Calculated properties

crystal & case & theory & remark & Mo 3d5/2 binding energy (referenced to the Fermi level, calibrated to one measured line) [eV] & ΔBE(Mo 3d5/2) vs. the substrate peak [eV] & initial-state part of BE(Mo 3d5/2) − BE(substrate Mo 3d5/2) [eV] & final-state relaxation term in BE(Mo 3d5/2) − BE(substrate Mo 3d5/2) [eV] \\
\hline
Mo(110) (clean surface) & surface Mo atom (bonded to 10 Mo, and to O of the adsorbate; 0.1 Å above the adsorbate-free surface's top heavy atom; one of 2 alike) beside intact adsorbed (3-aminopropyl)triethoxysilane, coverage 0.65 × 10¹⁴ cm⁻² & r2SCAN ΔSCF on r2SCAN+rVV10 geometries & its lab check passed, but had no case like this & 227.85 & -0.04 & 0.10 & -0.14 \\